Calculations on tetragonal NaLiPbGeS4 [I-4] with GGA-PBEsol (remark: doubtful: the cell and its end members may not have kept one structure) yield a Li2PbGeS4–Na2PbGeS4 mixing energy (I-42m endmembers as reference) of -1.773 meV atom⁻¹.